Computed values

According to r²SCAN, MgF$_{2}$ [P-6m2] has a theoretical density of 2.67 g cm⁻³, an E$_{hull}$ (compound itself excluded from the hull) of 228 meV/atom and an atomization energy per atom of 4.76 eV per atom. As measured, MgF2 (P42/mnm) has a density of 3.13 g/cm³ (given as specific gravity) and a cohesive energy of 5.08 eV per atom.
At the r²SCAN level, Mg$_{3}$N$_{2}$ [R-3c] shows a theoretical density of 2.80 g cm⁻³ and an atomization energy per atom of 3.81 eV per atom. When Mg3N2 (Ia-3) is measured, the cohesive energy is 439.58 kcal/mol (0 K). When Mg3N2 (body-centred cubic, Ia-3) is measured, the density is 2.71 g/cm³.